First-principles data

| crystal | method | transition-state C–H bond length for the bond being broken [Å] | absolute value of the transition-state imaginary frequency, frozen slab [cm^-1] | total net Bader charge of the adsorbed species in the TS geometry [e] |
|---|---|---|---|---|
| CH₃C(CH)OH(ads) → CH₃C(C)OH(ads) + H(ads) on the Ir(111) surface | rev-vdW-DF2 | 1.39 | 473 | -0.13 |